Simulation summary

* Bi1 H1 Pb1 Zn1 (P3m1, trigonal): optPBE-vdW density of states within about 0.2 eV of the Fermi level 0.119 states/eV per atom
* Co6 Sc1 Zr5 (Immm, orthorhombic), ferromagnetic: DFT (r2SCAN) density of states within about 0.4 eV of the Fermi level 0.502 states/eV per atom, spin polarisation near the Fermi level 56.43 %, largest spin moment on one atom 1.349 μB